Computed values

| crystal | symmetry | case | method | result |
|---|---|---|---|---|
| CaMgPb2P4 | Ama2 | - | rSCAN | average DOS within approximately ±0.4 eV of the Fermi level 0.242 states/eV per atom |
| L12 Pd₃Sn | - | -3% biaxial strain parallel to (001), zero out-of-plane strain | LAK | calculated band gap 0.0 eV |